Task: estimate the r2SCAN meta-GGA result for an In atom (bonded to 6 O; to 5 O without the defect; 3.73 Å from the defect) at interstitial H (charge +1; as a hydroxyl; nearest metals Ga at 2.4 Å, Zn at 2.4 Å, Zn at 2.5 Å, Zn at 2.8 Å and Ga at 2.9 Å) in amorphous InGaZnO4 (remark: such values missed their lab check, which had only other elements; a learned potential made the glass).
Answer: C_Q(¹¹⁵In) 316 MHz and asymmetry parameter η of the electric field gradient tensor 0.68